zinc oxide, point defect Ga_Zn by r²SCAN => net atomic charge of Ga from Bader analysis, defect charge state +1 1.92 e
W at the (10-11)[1-210] symmetric tilt grain boundary in hcp Ru, one solute atom per 0.66 nm² by r²SCAN (remark: not checked against measurements) => segregation energy to the free surface, referenced to a substitutional solute in bulk Ru, most favourable site on either fracture surface (negative favours segregation) -0.30 eV
Li (Fm-3m), r2SCAN structure by GGA-PBEsol => ballistic conductance per unit area across the (001) plane 0.747 ×10¹⁵ S/m², ballistic conductance per unit area across the (110) plane 0.795 ×10¹⁵ S/m², ballistic conductance per unit area across the (111) plane 0.779 ×10¹⁵ S/m²
rutile TiO2, (101) film at +2% biaxial strain, space group P1, the ideal rutile cell's axes, single domain at 0 K and fixed strain by r2SCAN+rVV10 with PBEsol's Born charges and ε∞ (remark: this method missed its lab check; its symmetry isn't settled; undoped rutile TiO2 comes out much too soft) => secant permittivity along the film normal between ±1 MV/cm 342, induced OOP polarization at 1 MV/cm (dielectrically stiffer sense) 30.05 μC/cm², energy-storage density W at 1 MV/cm normal to the film in the stiffer sense 15.79 J/cm³
the gas-phase dissociative ionization e⁻ + SiH3(iPr-amd) → SiH2(iPr-amd) + H⁺ + 2 e⁻, iPr-amd: N,N'-diisopropylacetamidinato by r2SCAN-D4//ωB97X-D3(BJ) (remark: not checked against measurements) => minimum energy thermochemically required for the reaction at 0 K 17.17 eV
amorphous Ga-Zn-O with Ga:Zn = 1:2, O atom (bonded to 3 Ga; 3.67 Å from the defect) at interstitial H (charge -1; as a hydroxyl; nearest metals Ga at 2.3 Å, Ga at 2.5 Å, Ga at 2.6 Å, Zn at 3.1 Å and Zn at 3.1 Å) by r²SCAN (remark: such values missed their lab check; a learned potential made the glass; metals trap two of the electrons, and in HSE06 such forms are almost never as stable as charge +1) => ¹⁷O C_Q 6.01 MHz, ηQ 0.44
amorphous InGaZnO4 with 6.9 OH per nm², surface O atom (bonded to Ga, and to Si of the adsorbate; 0.4 Å below the adsorbate-free surface's top heavy atom; one of 2 alike) beside the adsorbed product of the step O-H* + O-Si(SiCl3)Cl2* → (O)2Si(SiCl3)Cl* + HCl (earlier: Si2Cl6 binds at O-H and loses Cl as HCl; SiCl3 = trichlorosilyl), coverage 0.86 per nm² by r2SCAN on r2SCAN+rVV10 geometries (remark: one small patch, and a learned potential made the glass; the surface is metastable, as it has a lower form; the product may have lower forms) => ground-state q_Bader(O) -1.48 e, Bader charge of O with the core hole (hole charge included) -0.85 e, highest minus lowest initial-state O 1s core-level shift (CLS) among like atoms 0.13 eV
orthorhombic ZrGa₂ (#65), r2SCAN structure, axes a < c < b by PBEsol + Boltzmann transport with a constant mean free path (remark: the same calculation in r2SCAN missed its lab check; a component's sign depends on the scattering that is assumed) => normal Hall coefficient at 295 K (low field along a, negative for n-type conduction) 1.47 ×10⁻¹⁰ m³/C, low-field ordinary Hall constant at 295 K for a field applied along the b direction (positive if hole-like) 6.93 ×10⁻¹⁰ m³/C, low-field ordinary RH (295 K, H ∥ c) 3.44 ×10⁻¹⁰ m³/C, orientationally averaged weak-field ordinary Hall coefficient at 295 K 3.95 ×10⁻¹⁰ m³/C
2H-tungsten diselenide (#194), point defect V_W, 2H polytype, at the measured lattice, charge 0 by r²SCAN (remark: such values missed their lab check, which had only other elements; the ground state's spin is unsure) => Se 3d BE(defective) − BE(pristine), initial state only, 4-atom mean for the lower-valued of 2 kinds of site at 2.5 Å from the defect centre -0.54 eV, selenium 3d initial-state chemical shift in binding energy, referenced to the perfect lattice and averaged over the 2 atoms in the higher-valued of 2 distinct sets lying 2.5 Å from the centre of the defect -0.46 eV, W 4f binding-energy shift from the defect-free crystal in the initial-state approximation (average of 6 atoms 3.3 Å from the defect center) 0.21 eV, Se 3d binding-energy shift from the defect-free crystal in the initial-state approximation (average of 4 atoms 4.1 Å from the defect center) 0.10 eV
CH3N adsorbed on Si-terminated C49-TiSi2(021) (axes a < c < b) by RPBE//rev-vdW-DF2 (remark: the same calculation in rev-vdW-DF2 missed its lab check) => E_form (ref. CH₄(g), NH₃(g), H₂(g)) 0.83 eV
amorphous Si3N4 with 4.3 NH2 and 4.3 NH per nm², carrying the product of Ru(dmbd)(CO)3 → Ru(dmbd)(CO)2* + CO, reaction Ru(dmbd)(CO)2* + H2 → Ru(dmbd)(CO)2(H2) (which leaves the surface), 1.16 nm² cell by ωB97M-V//r2SCAN+rVV10 (remark: not checked against measurements; its edge-sharing tetrahedra may be unusually reactive; one patch of a glass that a learned potential made; the slab has a lower form) => energy barrier with respect to the adsorbed state 1.08 eV, transition-state energy relative to the separated reactants 0.98 eV, energy change of reaction from isolated reactants to adsorbed products 0.24 eV, overall energy change of reaction from isolated reactants to isolated products 0.95 eV, reaction energy for desorption of the gaseous product 0.71 eV
Mo_2 cluster on α-cristobalite SiO₂(101) functionalized with Cl at 4.9 per nm², unreacted with the surface by rev-vdW-DF2 (remark: the same calculation in r2SCAN+rVV10 missed its lab check; rests on an intact structure that is metastable against reacting with the surface) => energy of the heaped or upright form less the flat-lying form 0.04 eV
clean RuAl(110) slab, C atom (in C5CrO5; bonded to O and Cr, and to 2 Ru of the surface) of reacted Cr(CO)6 (split into C5CrO5 (on Al and Ru) and CO (on Al and Ru)), coverage 1.00 per nm² by PBEsol ΔSCF on r2SCAN+rVV10 geometries (remark: its lab check passed, but had no case like this; other products may be lower) => BE(C 1s) relative to the Fermi edge with single-line experimental calibration 285.42 eV
step in which adsorbed MoO₂Br₂ and adsorbed Al react to give adsorbed MoO₂Br and adsorbed AlBr on Mo(111) by rev-vdW-DF2 => d(Mo–Br) at the transition state for the bond being cleaved 3.82 Å, forming Br-Al bond distance at the TS 2.77 Å, magnitude of the TS imaginary frequency with the slab atoms held fixed 38 cm⁻¹, transition-state net Bader charge of the adsorbate -1.55 e, zero-point energy contribution to the forward activation barrier -0.02 eV
interfacial H in coherently matched Rh(111)/Ru(0001), one solute atom per 0.75 nm², matched at 1:1 surface cells, rotated by 0°, Ru strained by -0.6% and -0.6% by r²SCAN (remark: not checked against measurements; an idealized interface, with no sites tried inside the Ru; the host has moments that may be an artifact; the conductor would break within itself first) => free-surface segregation energy from an interstitial site in bulk Rh (negative if bound), solute on the Rh fracture surface -0.87 eV
CH adsorbed on the Al-terminated θ-CuAl₂(001) surface by r2SCAN+rVV10//rev-vdW-DF2 (remark: the same calculation in rev-vdW-DF2 missed its lab check) => E_form using CH₄ gas and H₂ gas as references 0.80 eV
SiH₃/NiSi₂(111) (Si-terminated) by RPBE//rev-vdW-DF2 (remark: the same calculation in rev-vdW-DF2 missed its lab check) => E_form using SiH₄ gas and H₂ gas as references -0.29 eV
SnO₂ (tetragonal, P42/mnm) with 4.17% Sb occupancy of the Sn site (1.1×10²¹ cm⁻³), periodic array of neutral dopants, at the undoped r2SCAN lattice, no spin-orbit coupling by HSE06 on r2SCAN geometries (remark: this method missed its lab check) => Burstein–Moss shift ΔEBM (undoped host, rigid bands, same electron concentration) 1.510 eV, optical effective mass of the undoped host in the rigid-band approximation at the same electron concentration 0.386 m_0, unscreened intraband plasma energy ħω_p of the dopant-free host with the Fermi level rigidly shifted to the same electron density 2.03 eV
rhombohedral alumina (#167), corundum-type structure, in shear on (0001) along [1-100], other stresses relaxed by r²SCAN => energy increase ΔE relative to the unsheared crystal at 1.4% shear strain 0.8 meV/atom, energy increase ΔE relative to the unsheared crystal at 3.5% shear strain 4.8 meV/atom, energy increase ΔE relative to the unsheared crystal at 7% shear strain 18.7 meV/atom, energy increase ΔE relative to the unsheared crystal at 10.5% shear strain 40.6 meV/atom, energy increase ΔE relative to the unsheared crystal at 14% shear strain 68.3 meV/atom, energy increase ΔE relative to the unsheared crystal at 17.5% shear strain 98.7 meV/atom
Nb3Al (Pm-3n), Al on Nb's site by PBEsol + defect scattering theory (remark: not checked against measurements; the lattice has imaginary phonons in one or more functionals) => Δρ0/c in the dilute limit 20.9 μΩ cm per at.%
zircon-type hafnium silicate, point defect B_O by r²SCAN => nearest-neighbour B–O distance, charge state +1 1.59 Å, B displacement from the ideal lattice site, charge state +1 1.27 Å, nearest-neighbour B–O distance, charge state 0 1.61 Å, B displacement from the ideal lattice site, charge state 0 0.77 Å, nearest-neighbour B–Si distance, charge state -1 1.82 Å, B displacement from the ideal lattice site, charge state -1 0.17 Å
gaseous PCl3, name: phosphorus trichloride by ωB97M-V//ωB97X-D3(BJ) => E(cation, optimized) − E(cation, neutral geometry) -0.65 eV
HfF₃⁻(g) → HfF₂(g) + F⁻(g) by ωB97M-V//ωB97X-D3(BJ) (remark: not checked against measurements; the spin-orbit correction may lower a closed shell slightly too much) => dissociation energy D_0 4.48 eV
cluster of 3 W atoms on a MoS₂ monolayer, lowest flat-lying form by r2SCAN+rVV10 => closest W···W contact within the cluster 2.64 Å, nearest-neighbor distance to a surface S atom 2.25 Å, Bader net charge on the supported cluster (positive = electron-deficient) 2.17 e, ms of the cluster (Hirshfeld, net) 3.9 μB, adhesion energy relative to the free cluster frozen in its supported geometry (positive = bound) 6.01 eV
trigonal SrAl₂H₂ (#164), r2SCAN structure by r²SCAN => ⟨vF⟩ 5.37 ×10⁵ m/s
diffusion of the Si self-interstitial along the (114)[1-10] symmetric tilt grain boundary in C11b WSi2 by GGA-PBEsol (remark: not checked against measurements) => defect formation energy at the boundary minus that of the same defect in bulk WSi₂ -4.13 eV
gas-phase reaction ReI(CO)5 → ReI(CO)4 + CO by a collision-limit estimate on ωB97M(2)//PBE0-D3(BJ) (remark: not checked against measurements) => upper bound on log10(k∞/s⁻¹) at 200 °C 2.8, upper bound on log10(k∞/s⁻¹) at 300 °C 5.5, upper bound on log10(k∞/s⁻¹) at 400 °C 7.4
gaseous B(vinyl)Cl2 by PBE0-D3(BJ) => interatomic distance between the central boron atom and the carbon atom of the ligand 1.536 Å, interatomic distance between the central boron atom and the chlorine atom of the ligand 1.750 Å, IAO partial charge of the central B atom 0.20 e, Bader charge of the central B atom 2.04 e
the gas-phase dissociative electron attachment e⁻ + MoHF3 → MoF3 + H⁻ by B2GP-PLYP-D3(BJ)//ωB97X-D3(BJ) (remark: not checked against measurements) => minimum energy thermochemically required for the reaction at 0 K 1.87 eV
am-In₂O₃, O atom (of a hydroxyl; neighbours In at 2.18 Å (which has 5 O), In at 2.20 Å (6 O), In at 2.25 Å (5 O); H at 0.972 Å; 0.97 Å from the defect) at interstitial H (charge +1; as a hydroxyl; nearest metals In at 2.6 Å, In at 2.6 Å, In at 2.7 Å, In at 3.1 Å and In at 3.3 Å) by r²SCAN (remark: not checked against measurements; a learned potential made the glass; without the cell's charged background, about 0.2 eV higher per unit of positive charge; with the core hole its sign may differ) => initial-state chemical shift of the O 1s binding energy from its mean in the defect-free film 1.18 eV, O 1s binding energy shift without final-state effects, relative to the same atom in the absence of the defect 1.74 eV
gas-phase reaction SnH3(OtBu) → SnH2 + tBuOH by transition-state theory on CCSD(T)//PBE0-D3(BJ) (remark: not checked against measurements) => log10 of the high-pressure-limit rate constant in s⁻¹ at 200 °C -8.1, log10 of the high-pressure-limit rate constant in s⁻¹ at 300 °C -4.3, log10 of the high-pressure-limit rate constant in s⁻¹ at 400 °C -1.7
zinc-blende GaAs (F-43m), vacancy of Ga, net spin 3 μB at charge 0 and 2 μB at charge -1 by HSE (remark: the spin is unsure; such energies were too low in their lab check) => vertical emission energy for radiative capture of an electron by the defect in charge state 0 0.86 eV, vertical photoionisation energy for electron release from charge state -1 1.33 eV, vertical photoionization energy for hole emission from charge state 0 0.48 eV